Computed values

Crystal & Symmetry & Method & Remark & Enthalpy of formation [eV atom⁻¹] \\
\hline
Sr2BaO3 & Immm & r2SCAN+D4 & - & -2.92 \\
Al5InAs6 & Pm & GGA-PBEsol & - & -0.39 \\
Pt4YGe & Pmma & PET-OMAD-S (machine-learned potential) & - & -0.75 \\
CsCuTiSe3 & P21/m & DFT-LDA & doubtful: it includes the strain energy of another functional's geometry & -1.01 \\
Al16Pt7Ti6 & Fm-3m & TM & - & -0.77 \\
HfZrO2 & P321 & GGA-PBEsol & - & -2.73 \\
ordered Mg0.4Cd0.6S & R-3m & PBEsol+D3(BJ) & doubtful: it includes the strain energy of another functional's geometry & -1.07 \\
ordered WSe1.25Te0.75 & P3m1 & vdW-DF-C09 & doubtful: it includes the strain energy of another functional's geometry & -0.27 \\
TlKTe2 & I4/mcm & PET-OMat-S (machine-learned potential) & - & -0.53 \\
MnCuCs2I5Cl & Fmm2 & r²SCAN & - & -1.23 \\
PbSnZn2As2Sb2 & C2 & r2SCAN+D3(BJ) & doubtful: it includes the strain energy of another functional's geometry & -0.08 \\
CoBaS2O8 & C2/m & WC & doubtful: it includes the strain energy of another functional's geometry & -1.71 \\
SbIn3S6 & P2_1/m & PET-OMAD-S (machine-learned potential) & - & -0.50 \\
CuAu2Ca2 & Immm & MACE-MPA-0 (machine-learned potential) & - & -0.59 \\
TlLi2AsSeS3 & Cm & MS-PBEl & - & -0.64 \\
In4GaAs4Sb & Imm2 & HSE & doubtful: it includes the strain energy of another functional's geometry & -0.32 \\
PbBiHgHf6 & P-6 & PET-OMAD-S (machine-learned potential) & - & -0.12 \\
MgCaSr10Ba12 & C2/m & GGA-PBEsol & doubtful: it relaxed to a cell whose proportions differ from the given one's by over 8% & 0.01 \\
RuV2 & Cmcm & MACE-MPA-0 (machine-learned potential) & - & -0.31 \\
SnPtU & P-62m & r²SCAN & doubtful: it includes the strain energy of another functional's geometry & -0.73 \\
Ru5Sc6Ge & Immm & HSE & doubtful: it includes the strain energy of another functional's geometry & -0.79 \\
AuCoIr10 & C2/m & TPSS & doubtful: it includes the strain energy of another functional's geometry & 0.16 \\
SnZrTe4 & Cmc2_1 & HSE & doubtful: it includes the strain energy of another functional's geometry & -0.66 \\
Ir4Ta4SrBa3 & I4mm & r²SCAN & - & -0.39 \\